Computed values

r²SCAN molecular dynamics run on clean Si(100)-p(2×2) buckled-dimer surface after addition of 1.7 Br atoms per nm², recoil ejection of SiBr from the surface, kick along the outward normal to the group SiBr as a whole, which has 3 Si-Si bonds to the surface and whose Si lies 2.08 Å below the highest atom, 1.18 nm² cell at 0 K, one trajectory after a recoil of 16.93 eV finished: kinetic energy of the SiBr centre-of-mass motion normal to the surface after 9.5 fs = 15.99 eV, kinetic energy of the SiBr centre-of-mass motion normal to the surface after 19.47 fs = 13.91 eV, kinetic energy of the SiBr centre-of-mass motion normal to the surface after 29.74 fs = 11.93 eV, kinetic energy of the SiBr centre-of-mass motion normal to the surface after 40.39 fs = 10.79 eV, kinetic energy of the SiBr centre-of-mass motion normal to the surface after 53.41 fs = 9.74 eV, kinetic energy of the SiBr centre-of-mass motion normal to the surface after 65.24 fs = 8.93 eV